First-principles data

Calculations on Al₄B₂P₅N in P1 with GGA-PBE yield a directionally averaged hole effective mass (harmonic mean) of 0.436 mₑ and an excess enthalpy over a mechanical mixture of P31m Al₆P₅N and P31m B₆P₅N of 82.04 meV/atom.
With SCAN, we obtain for a C-for-N substitution (CN) in willemite-II Si₃N₄ in I-43d (1 in 16) (remark: doubtful: it includes the strain energy of another functional's geometry) a substitution energy E_sub of 3.21 eV.